Task: estimate the rev-vdW-DF2 result for IrF6 on Ir(111) with 15.5 preadsorbed Zn atoms per nm² (simulation cell of 1.03 nm² in the surface plane) (remark: this method missed its lab check on clean surfaces).
Answer: Ead (negative = bound) -3.61 eV

Q: What does r2SCAN+rVV10 give for TaCl5 on Ge(100)-(2×1) with each dimer atom capped by a single H (molecularly adsorbed at 0.78 per nm²) (remark: not checked against measurements)?
A: The energy of adsorption, negative when adsorption is favorable is -0.83 eV.

Task: estimate the r2SCAN+rVV10//rev-vdW-DF2 result for CH4/Ru(10-11) (remark: the same calculation in rev-vdW-DF2 missed its lab check).
Answer: Ead (negative = bound) -0.27 eV

Task: estimate the r2SCAN+rVV10 result for Ti(OMe)4 adsorbed on hydroxylated monoclinic HfO2(-111), with 2.3 terminal OH and 2.3 bridging OH per nm² (molecularly adsorbed at 0.76 per nm²) (remark: not checked against measurements; counts from the monomer, though the vapour can be largely dimers; a bond of the surface opens).
Answer: energy of adsorption, negative when adsorption is favorable -3.87 eV

Task: estimate the rev-vdW-DF2//r2SCAN+rVV10 result for AlMe2Cl adsorbed on α-cristobalite SiO2(101) with 2.4 OSiMe3 and 2.4 OH per nm² (coverage 0.61 per nm², intact) (remark: not checked against measurements; distant slab atoms move, so it may depend on the cell's size; one of several forms of this termination; counts from the monomer, though the vapour can be largely dimers).
Answer: energy of adsorption, negative when adsorption is favorable -0.99 eV

Q: What does RPBE-D3//r2SCAN+rVV10 give for Pt(MeCp)Me3 adsorbed on amorphous Si3N4 with 4.3 NH2 and 4.3 NH per nm² (molecularly adsorbed at 0.86 per nm²) (remark: not checked against measurements; one small patch, and a learned potential made the glass; the surface is metastable, as it has a lower form)?
A: The energy of adsorption, negative when adsorption is favorable is -0.81 eV.

Task: estimate the rev-vdW-DF2 result for bis(1-dimethylamino-2-methyl-2-propoxo)nickel adsorbed on bare Cu(111) (molecularly adsorbed at 0.67 per nm²) (remark: the same calculation in r2SCAN+rVV10 missed its lab check; partly dissociated, with a bond stretched by over 18%).
Answer: energy of adsorption, negative when adsorption is favorable -1.31 eV

Q: What does r2SCAN+rVV10 give for OH adsorbed on Si(100)-(2×1), with one OH and one H on each dimer, and every OH on the same side of the row (coverage 0.85 per nm², intact) (remark: not checked against measurements; at best metastable, as a reacted form is lower in r2SCAN+rVV10; a bond of the surface opens)?
A: The energy of adsorption, negative when adsorption is favorable is -2.75 eV.